- Y6Ir5Au (space group Immm): r2SCAN absorption of a small sphere in water (400 to 700 nm) 25 μm²/μm³, absorption of a small sphere in water (700 to 1350 nm) 4.7 μm²/μm³
- Pd2Ni6N (space group Fm-3m): r2SCAN absorption of a small sphere in water (400 to 700 nm) 16 μm²/μm³, absorption of a small sphere in water (700 to 1350 nm) 3.7 μm²/μm³
- In3Sc2Ca (space group P4/mmm): r2SCAN absorption of a small sphere in water (400 to 700 nm) 17 μm²/μm³, absorption of a small sphere in water (700 to 1350 nm) 5.0 μm²/μm³
- Ni2AsTe2 (space group P63/mmc): r2SCAN+rVV10 absorption of a small sphere in water (400 to 700 nm) 17 μm²/μm³, absorption of a small sphere in water (700 to 1350 nm) 4.1 μm²/μm³
- InAu2Ca3 (space group P4/mmm): r2SCAN absorption of a small sphere in water (400 to 700 nm) 37 μm²/μm³, absorption of a small sphere in water (700 to 1350 nm) 3.8 μm²/μm³
- ordered PdSn0.5Ge0.5 (space group Pmn21): r2SCAN absorption of a small sphere in water (400 to 700 nm) 14 μm²/μm³, absorption of a small sphere in water (700 to 1350 nm) 4.6 μm²/μm³
- Ni4Ti3Mg (space group R-3m): r2SCAN absorption of a small sphere in water (400 to 700 nm) 11 μm²/μm³, absorption of a small sphere in water (700 to 1350 nm) 8.0 μm²/μm³
- ZnPtMg6 (space group I4/mmm): r2SCAN absorption of a small sphere in water (400 to 700 nm) 9.9 μm²/μm³, absorption of a small sphere in water (700 to 1350 nm) 2.3 μm²/μm³
- Sr3Ca2Ag4 (space group C2/m): r2SCAN absorption of a small sphere in water (400 to 700 nm) 55 μm²/μm³, absorption of a small sphere in water (700 to 1350 nm) 5.5 μm²/μm³
- Al2ZnCu4Zr (space group R-3m): r2SCAN absorption of a small sphere in water (400 to 700 nm) 16 μm²/μm³, absorption of a small sphere in water (700 to 1350 nm) 5.5 μm²/μm³
- Sr2PtCu3 (space group Pmm2): r2SCAN absorption of a small sphere in water (400 to 700 nm) 19 μm²/μm³, absorption of a small sphere in water (700 to 1350 nm) 11 μm²/μm³
- BaIrPdGe2 (space group I-4m2): r2SCAN absorption of a small sphere in water (400 to 700 nm) 22 μm²/μm³, absorption of a small sphere in water (700 to 1350 nm) 6.6 μm²/μm³
- CrMoTa6 (space group I4/mmm): r2SCAN absorption of a small sphere in water (400 to 700 nm) 13 μm²/μm³, absorption of a small sphere in water (700 to 1350 nm) 5.4 μm²/μm³
- ZrMg5Sc4 (space group P4/mmm): r2SCAN absorption of a small sphere in water (400 to 700 nm) 21 μm²/μm³, absorption of a small sphere in water (700 to 1350 nm) 6.2 μm²/μm³
- Pd5La3Ge (space group Imma): r2SCAN absorption of a small sphere in water (400 to 700 nm) 17 μm²/μm³, absorption of a small sphere in water (700 to 1350 nm) 6.1 μm²/μm³
- ZnSrGe (space group P63/mmc): r2SCAN absorption of a small sphere in water (400 to 700 nm) 16 μm²/μm³, absorption of a small sphere in water (700 to 1350 nm) 2.4 μm²/μm³